Calculated properties

Compound, Space group, Functional, Remark, Result
Cs2AgBr3, Pnma, r2SCAN+rVV10, -, shear modulus 7 GPa; modulus of elasticity in tension 18 GPa
Ni2CuAl (012), Pmma, RPBE, "on (012), C next to Ni, O to Al, Cu and Ni", RPBE energy of CO fragments coadsorbed on neighboring sites -0.08 eV
BaHf2TiN4, R-3m, DFT-r2SCAN, -, shear modulus 133 GPa; modulus of elasticity in tension 325 GPa
Na3Cd2SbO6, C2/m, DFT-HSE06, -, computed minimum vertical gap between the valence and conduction bands 3.28 eV
ThTiO4, I41/amd, DFT-r2SCAN, -, net magnetization 0.00 Bohr magnetons per atom
Laves phase Mg2Cu3Si (11-22), -, DFT-r2SCAN, -, surface energy σ 1.43 J/m^2
AgNi2O4 (100), P2/m, DFT-r2SCAN, -, surface energy σ 0.75 J/m^2
gallium orthovanadate (010), Cmcm, DFT-r2SCAN, -, surface energy σ 0.61 J/m^2